DFT results

1. Sr2AuSb in Fm-3m, cubic: Meep, on r2SCAN with the gap of HSE06 WGP extinction ratio at λ = 365 nm 20.0 dB, transmittance of the wire-grid polarizer at 365 nm 64 %